First-principles data

SmNaSe2 (R-3m, No. 166) by r2SCAN -> net magnetic moment μ 1.25 μB per atom
cubic SnNi2U(110) surface, 4.5 Å thick film by LDA -> net magnetic moment μ 0.43 μB per atom